TaC(100) [Fm-3m]/MgCu2(100) [Fd-3m] was studied in r²SCAN+rVV10, where its work of separation W_sep equals 2.24 J/m2, its shortest interfacial contact distance equals 1.90 Å and its interfacial contact potential equals -0.800 eV.